Calculated properties

With LDA (VWN), we obtain for ZrTi2Mo2N5 (space group C2/m) a D(E) averaged from about 0.2 eV below to about 0.2 eV above E_F of 0.468 states/eV per atom.